At the r²SCAN + spin-orbit coupling level, C8H9NOS [P-1] shows a hole-band spin splitting of 0.00 meV, a linear spin-splitting coefficient for holes of 0.00 eV Å, a spin splitting of the conduction band of 0.00 meV and a k-linear conduction-band spin-splitting coefficient of 0.00 eV Å. At the HSE06 level, EuB2O4Cl [P-1] shows a theoretical smallest direct gap of 1.73 eV. At the r2SCAN level, Ba4Pd3Cu [Pmm2] shows an EFG Vzz (Cu) of 4.65 ×10²¹ V/m², a (Vxx − Vyy)/Vzz at the Cu site of 0.93, an abs(CQ) for Cu of 24.7 MHz and a frequency of the uppermost Cu NQR line of 14.0 MHz. According to HSE06, Na3Er2PuS6 [C2/m] (remark: 4f levels left out) has a theoretical smallest direct gap of 2.73 eV. At the r²SCAN+rVV10 level, PuBi2Cs2S6 [C2/m] shows a hole effective mass at 6° from the a axis of 0.66 m_0, a hole effective mass along [010] of 1.0 m_0 and a mh* (6° from c*) of 3.9 m_0. At the r²SCAN+U level, WKCsF6 [P-31c] shows a magnitude of the W spin magnetic moment with spin-orbit coupling of 0.92 μ_B and a total spin magnetization with SOC of 1.93 μB per formula unit. At the r2SCAN level, MnScC [C2/m] shows a mean Bader basin volume V_Bader of Sc of 10.1 Å^3, a mean Bader basin volume V_Bader of Mn of 12.7 Å^3 and a mean Bader basin volume V_Bader of C of 13.0 Å^3. At the HSE06 level, PtCuLiO4 [Imma] shows a theoretical smallest direct gap of 2.08 eV and a theoretical Eg (with SOC) of 1.91 eV.